DFT results

tetragonal ordered Cd0.5Hg0.25Zn0.25S (space group P-4m2) was studied in GGA-PBEsol, where its volume equals 23.4 Å³ per atom.